Si(100)-(2×1):H surface (initially one H per dimer atom) with HCl added at a coverage of 2.5 nm⁻², recoil ejection of SiHCl2 from the surface, whole SiHCl2 group kicked along the outward surface normal, 1 Si–Si bond to the surface, group's Si atom 1.08 Å below the topmost atom, 1.18 nm² cell, 0 K by r2SCAN -> length of its Si-Si bond to the surface (before the kick) 2.33 Å, mean Si-Cl bond length within the group (before the kick) 2.05 Å, Si-H bond length within the group (before the kick) 1.48 Å, summed Bader atomic charges of the moiety before the momentum kick -0.27 e
(102) symmetric tilt boundary about the [010] axis in rutile-phase TiO2 by r2SCAN (remark: not checked against measurements) -> bulk work of separation W_sep for the same planes as the GB 3.80 J m-2
adsorbed MoO2Cl on Mo(111) by rev-vdW-DF2 -> minimum Mo-Mo bond length between adsorbate and surface 2.49 Å, closest Cl(ads)–Mo(surf) contact 2.39 Å, closest O(ads)–Mo(surf) contact 2.02 Å, d(Mo–Cl) in the adsorbate 2.59 Å, d(Mo–O) in the adsorbate 2.00 Å
CFO* → CO* + F* on W(110) by rev-vdW-DF2 (remark: not checked against measurements) -> ΔE_rxn (species adsorbed separately) -1.20 eV
adsorbate-free Ru (0001) facet, surface Ru atom (bonded to 9 Ru, and to 2 C and W of the adsorbate; 0.1 Å above the adsorbate-free surface's top heavy atom) beside intact adsorbed W(CO)6, areal coverage of 0.99 per square nanometer by RPBE ΔSCF on r2SCAN+rVV10 geometries (remark: its lab check passed, but had no case like this; at best metastable, as a reacted form is lower) -> EB(Ru 3d5/2) (EF = 0, calibrated to one experimental line) 279.79 eV, Ru 3d5/2 CLS relative to the substrate component -0.20 eV
interstitial H in the Si4O5N2/Si(001) interface region, 0.1 Å into the Si from interface 1, bonded to 1 N at charge +1, bonded to 1 Si at charge -1 by TASK (remark: one site in one model; shallow levels aren't counted) -> stable charge state q for EF = EV (Si) 1 e, defect charge state with the Fermi level at the Si conduction band edge -1 e
the reaction CH3CH2CH2CH3* → CH3CH2CH2CH2* + H* on Al/Sc-terminated Al3Sc(111) by optB88-vdW//rev-vdW-DF2 (remark: the same calculation in rev-vdW-DF2 missed its lab check) -> forward barrier Ea,fwd, referenced to the adsorbed reactant 1.34 eV, transition-state energy relative to the gas-phase reactant 0.84 eV
P2Pt5 in No. 15, r2SCAN-optimized geometry with lattice parameters b < c < a by r2SCAN + Boltzmann transport with a constant mean free path (remark: this method missed its lab check; a component's sign depends on the scattering that is assumed; the bands' parts of the mean Hall coefficient nearly cancel, so unequal scattering could change even its sign) -> directionally averaged low-field Hall coefficient R0 at T = 295 K 0.598 ×10⁻¹⁰ m³/C